Simulation summary

| formula | symmetry | functional | remark | energy of mixing ΔE_mix (reference states: LiBeP and AgBeP, both in space group P4/nmm) [meV/atom] |
|---|---|---|---|---|
| LiAg₃Be₄P₄ | I4mm | PET-OMat-S (machine-learned potential) | doubtful: the cell and its end members may not have kept one structure | -2.126 |